Simulation summary

At the transition-state theory on optB88-vdW//r2SCAN+rVV10 level, the reaction [C4H10N]H* + Hf(NMe2)4 → [C4H10N]Hf(NMe2)3* + HNMe2 (Hf(NMe2)4 = tetrakis(dimethylamido)hafnium) at a full inhibitor layer of butylamine (bound by BuNH2 → C4H11N*; 1.7 per nm²), less one molecule per cell, on amorphous Si3N4 with 4.3×10¹⁴ cm⁻² NH2 and 4.3×10¹⁴ cm⁻² NH (10 Pa gas pressure, 1.16 nm² cell) (remark: not checked against measurements; its edge-sharing tetrahedra may be unusually reactive; one patch of a glass that a learned potential made; the slab has a lower form; with estimated vibrations) shows a log₁₀ of the net reaction rate per surface site (s⁻¹) at 150 °C, side reactions ignored of 1.6, a log₁₀ of the net reaction rate per surface site (s⁻¹) at 250 °C, side reactions ignored of 0.9 and a log₁₀ of the net reaction rate per surface site (s⁻¹) at 350 °C, side reactions ignored of -0.2.